With r2SCAN meta-GGA, we obtain for TlVPS5 [#12] an electric field gradient (EFG) Vzz at phosphorus nuclei of -2.06 ×10²¹ V/m² and an asymmetry parameter η of the P EFG tensor of 0.62.

With r2SCAN meta-GGA, we obtain for intermetallic VRh2Cu [#123] an electric field gradient (EFG) Vzz at vanadium nuclei of -0.87 ×10²¹ V/m², an asymmetry parameter η of the V EFG tensor of 0.00, a magnitude of CQ(V) of 1.10 MHz, a highest NQR transition frequency for V of 0.235 MHz, an electric field gradient (EFG) Vzz at rhodium nuclei of -5.49 ×10²¹ V/m² and an asymmetry parameter η of the Rh EFG tensor of 0.54.

With r2SCAN meta-GGA, we obtain for intermetallic YTi2Co9 [#166] an electric field gradient (EFG) Vzz at yttrium nuclei of 5.23 ×10²¹ V/m², an asymmetry parameter η of the Y EFG tensor of 0.00, an electric field gradient (EFG) Vzz at titanium nuclei of 1.42 ×10²¹ V/m², an asymmetry parameter η of the Ti EFG tensor of 0.00, a magnitude of CQ(Ti) of 8.46 MHz and a highest NQR transition frequency for Ti of 1.81 MHz.

Calculations on MoSeS [#164] with r2SCAN+rVV10 yield an electric field gradient (EFG) Vzz at sulfur nuclei of -5.49 ×10²¹ V/m², an asymmetry parameter η of the S EFG tensor of 0.00, a magnitude of CQ(S) of 9.21 MHz and a highest NQR transition frequency for S of 4.61 MHz.

Calculations on BaMn3(BO3)4 [#155] with r2SCAN+U yield an electric field gradient (EFG) Vzz at barium nuclei of -10.4 ×10²¹ V/m², an asymmetry parameter η of the Ba EFG tensor of 0.00, a magnitude of CQ(Ba) of 59.4 MHz, a highest NQR transition frequency for Ba of 29.7 MHz, an electric field gradient (EFG) Vzz at manganese nuclei of -6.65 ×10²¹ V/m² and an asymmetry parameter η of the Mn EFG tensor of 0.04.

Calculations on BiRuSe [P21/c] with r2SCAN meta-GGA yield an electric field gradient (EFG) Vzz at bismuth nuclei of 86.1 ×10²¹ V/m², an asymmetry parameter η of the Bi EFG tensor of 0.21, a magnitude of CQ(Bi) of 878 MHz, a highest NQR transition frequency for Bi of 146 MHz, an electric field gradient (EFG) Vzz at ruthenium nuclei of -5.59 ×10²¹ V/m² and an asymmetry parameter η of the Ru EFG tensor of 0.18.

With r2SCAN meta-GGA, we obtain for MgNi14Cu [Amm2] an electric field gradient (EFG) Vzz at magnesium nuclei of 0.36 ×10²¹ V/m², an asymmetry parameter η of the Mg EFG tensor of 0.21, a magnitude of CQ(Mg) of 1.72 MHz, a highest NQR transition frequency for Mg of 0.511 MHz, an electric field gradient (EFG) Vzz at copper nuclei of 3.77 ×10²¹ V/m² and an asymmetry parameter η of the Cu EFG tensor of 0.21.

Calculations on La2ZnIn8 [P4/mmm] with r2SCAN meta-GGA yield an electric field gradient (EFG) Vzz at zinc nuclei of -0.54 ×10²¹ V/m², an asymmetry parameter η of the Zn EFG tensor of 0.00, a magnitude of CQ(Zn) of 1.59 MHz and a highest NQR transition frequency for Zn of 0.476 MHz.

With r2SCAN meta-GGA, we obtain for Y4Ga2O [P21/m] an electric field gradient (EFG) Vzz at oxygen nuclei of 0.44 ×10²¹ V/m², an asymmetry parameter η of the O EFG tensor of 0.48, a magnitude of CQ(O) of 0.272 MHz and a highest NQR transition frequency for O of 0.078 MHz.

With r2SCAN meta-GGA, we obtain for intermetallic CoNi2Rh [#40] an electric field gradient (EFG) Vzz at cobalt nuclei of 1.92 ×10²¹ V/m², an asymmetry parameter η of the Co EFG tensor of 0.05, a magnitude of CQ(Co) of 19.5 MHz, a highest NQR transition frequency for Co of 4.17 MHz, an electric field gradient (EFG) Vzz at rhodium nuclei of 0.81 ×10²¹ V/m² and an asymmetry parameter η of the Rh EFG tensor of 0.37.

Calculations on Ag3Sn2GeTe6 [C2/m] with r2SCAN+rVV10 yield an electric field gradient (EFG) Vzz at tin nuclei of -0.63 ×10²¹ V/m², an asymmetry parameter η of the Sn EFG tensor of 0.43, an electric field gradient (EFG) Vzz at germanium nuclei of 0.34 ×10²¹ V/m², an asymmetry parameter η of the Ge EFG tensor of 0.69, a magnitude of CQ(Ge) of 1.59 MHz and a highest NQR transition frequency for Ge of 0.255 MHz.

Calculations on the yttrium copper sulfide Y6Cu2S [#14] with r2SCAN meta-GGA yield an electric field gradient (EFG) Vzz at copper nuclei of 4.38 ×10²¹ V/m², an asymmetry parameter η of the Cu EFG tensor of 0.61, a magnitude of CQ(Cu) of 23.3 MHz, a highest NQR transition frequency for Cu of 12.4 MHz, an electric field gradient (EFG) Vzz at sulfur nuclei of -0.67 ×10²¹ V/m² and an asymmetry parameter η of the S EFG tensor of 0.88.

With r2SCAN+rVV10, we obtain for Ba2SnTe2F2 [#115] an electric field gradient (EFG) Vzz at tellurium nuclei of -19.4 ×10²¹ V/m² and an asymmetry parameter η of the Te EFG tensor of 0.16.

With r2SCAN meta-GGA, we obtain for Ag2MgP2S6 [C2/c] an electric field gradient (EFG) Vzz at silver nuclei of 14.0 ×10²¹ V/m², an asymmetry parameter η of the Ag EFG tensor of 0.02, an electric field gradient (EFG) Vzz at magnesium nuclei of -0.52 ×10²¹ V/m², an asymmetry parameter η of the Mg EFG tensor of 0.75, a magnitude of CQ(Mg) of 2.50 MHz and a highest NQR transition frequency for Mg of 0.689 MHz.

With r2SCAN+rVV10, we obtain for ordered CdTe0.5S0.5 [#115] an electric field gradient (EFG) Vzz at cadmium nuclei of -1.79 ×10²¹ V/m², an asymmetry parameter η of the Cd EFG tensor of 0.11, an electric field gradient (EFG) Vzz at tellurium nuclei of 10.7 ×10²¹ V/m², an asymmetry parameter η of the Te EFG tensor of 0.00, an electric field gradient (EFG) Vzz at sulfur nuclei of -3.59 ×10²¹ V/m² and an asymmetry parameter η of the S EFG tensor of 0.00.

With r2SCAN meta-GGA, we obtain for Li3TbBi2 [P-3m1] an electric field gradient (EFG) Vzz at bismuth nuclei of 1.99 ×10²¹ V/m², an asymmetry parameter η of the Bi EFG tensor of 0.00, a magnitude of CQ(Bi) of 20.3 MHz and a highest NQR transition frequency for Bi of 3.38 MHz.

Calculations on CaTe2O5 [#14] with r2SCAN meta-GGA yield an electric field gradient (EFG) Vzz at calcium nuclei of 2.68 ×10²¹ V/m², an asymmetry parameter η of the Ca EFG tensor of 0.64, a magnitude of CQ(Ca) of 2.64 MHz and a highest NQR transition frequency for Ca of 0.542 MHz.

With r2SCAN+rVV10, we obtain for Na4GeSe4·14H2O [C2] an electric field gradient (EFG) Vzz at germanium nuclei of 1.52 ×10²¹ V/m², an asymmetry parameter η of the Ge EFG tensor of 0.48, a magnitude of CQ(Ge) of 7.21 MHz and a highest NQR transition frequency for Ge of 1.18 MHz.

With r2SCAN meta-GGA, we obtain for BiSnTaO6 [P-31c] an electric field gradient (EFG) Vzz at bismuth nuclei of -3.95 ×10²¹ V/m², an asymmetry parameter η of the Bi EFG tensor of 0.00, a magnitude of CQ(Bi) of 40.3 MHz, a highest NQR transition frequency for Bi of 6.71 MHz, an electric field gradient (EFG) Vzz at tin nuclei of 4.16 ×10²¹ V/m² and an asymmetry parameter η of the Sn EFG tensor of 0.00.

With r2SCAN meta-GGA, we obtain for NbPd12Cu3 [P4/mmm] an electric field gradient (EFG) Vzz at niobium nuclei of -1.19 ×10²¹ V/m², an asymmetry parameter η of the Nb EFG tensor of 0.00, a magnitude of CQ(Nb) of 9.20 MHz and a highest NQR transition frequency for Nb of 1.53 MHz.

With r2SCAN meta-GGA, we obtain for Ru2SnP [Pmmn] an electric field gradient (EFG) Vzz at ruthenium nuclei of 5.66 ×10²¹ V/m², an asymmetry parameter η of the Ru EFG tensor of 0.54, a magnitude of CQ(Ru) of 62.9 MHz, a highest NQR transition frequency for Ru of 18.0 MHz, an electric field gradient (EFG) Vzz at tin nuclei of -16.7 ×10²¹ V/m² and an asymmetry parameter η of the Sn EFG tensor of 0.12.

Calculations on Cu2U3O8(CO3)2(OH)2·4H2O [#2] with r2SCAN+U+rVV10 yield an electric field gradient (EFG) Vzz at copper nuclei of -17.7 ×10²¹ V/m², an asymmetry parameter η of the Cu EFG tensor of 0.13, a magnitude of CQ(Cu) of 93.9 MHz, a highest NQR transition frequency for Cu of 47.1 MHz, an electric field gradient (EFG) Vzz at carbon nuclei of 2.63 ×10²¹ V/m² and an asymmetry parameter η of the C EFG tensor of 0.21.

Calculations on TbHP4O12 [#14] with r2SCAN meta-GGA yield an electric field gradient (EFG) Vzz at hydrogen nuclei of 2.65 ×10²¹ V/m², an asymmetry parameter η of the H EFG tensor of 0.15, a magnitude of CQ(H) of 0.183 MHz and a highest NQR transition frequency for H of 0.144 MHz.

Calculations on the niobium rhodium phosphide NbRhP2 [#62] with r2SCAN meta-GGA yield an electric field gradient (EFG) Vzz at niobium nuclei of -2.90 ×10²¹ V/m², an asymmetry parameter η of the Nb EFG tensor of 0.42, a magnitude of CQ(Nb) of 22.5 MHz, a highest NQR transition frequency for Nb of 3.69 MHz, an electric field gradient (EFG) Vzz at rhodium nuclei of -3.90 ×10²¹ V/m² and an asymmetry parameter η of the Rh EFG tensor of 0.78.

With r2SCAN+rVV10, we obtain for Cu2TeI4 [I4/m] an electric field gradient (EFG) Vzz at iodine nuclei of 32.9 ×10²¹ V/m², an asymmetry parameter η of the I EFG tensor of 0.10, a magnitude of CQ(I) of 548 MHz and a highest NQR transition frequency for I of 164 MHz.

With r2SCAN meta-GGA, we obtain for intermetallic RhCu [#166] an electric field gradient (EFG) Vzz at rhodium nuclei of -3.24 ×10²¹ V/m², an asymmetry parameter η of the Rh EFG tensor of 0.00, an electric field gradient (EFG) Vzz at copper nuclei of -0.69 ×10²¹ V/m², an asymmetry parameter η of the Cu EFG tensor of 0.00, a magnitude of CQ(Cu) of 3.70 MHz and a highest NQR transition frequency for Cu of 1.85 MHz.

With r2SCAN meta-GGA, we obtain for L12 VPd3 an electric field gradient (EFG) Vzz at vanadium nuclei of 0.00 ×10²¹ V/m².

Calculations on La6Mg2ON [Fm-3m] with r2SCAN+rVV10 yield an electric field gradient (EFG) Vzz at nitrogen nuclei of 0.00 ×10²¹ V/m².

Calculations on the francium strontium arsenide FrSrAs [#129] with r2SCAN+rVV10 yield an electric field gradient (EFG) Vzz at arsenic nuclei of 2.79 ×10²¹ V/m², an asymmetry parameter η of the As EFG tensor of 0.00, a magnitude of CQ(As) of 21.0 MHz and a highest NQR transition frequency for As of 10.5 MHz.

Calculations on Ba3Fe2WO9 [P-3m1] with r2SCAN+U yield an electric field gradient (EFG) Vzz at iron nuclei of 1.66 ×10²¹ V/m², an asymmetry parameter η of the Fe EFG tensor of 0.00, an electric field gradient (EFG) Vzz at tungsten nuclei of 1.01 ×10²¹ V/m² and an asymmetry parameter η of the W EFG tensor of 0.00.

Calculations on intermetallic ScAl8 [#139] with r2SCAN meta-GGA yield an electric field gradient (EFG) Vzz at scandium nuclei of 0.08 ×10²¹ V/m², an asymmetry parameter η of the Sc EFG tensor of 0.00, a magnitude of CQ(Sc) of 0.449 MHz and a highest NQR transition frequency for Sc of 0.096 MHz.

Calculations on YSc5Sb6 [C2/m] with r2SCAN+rVV10 yield an electric field gradient (EFG) Vzz at yttrium nuclei of -0.14 ×10²¹ V/m² and an asymmetry parameter η of the Y EFG tensor of 0.87.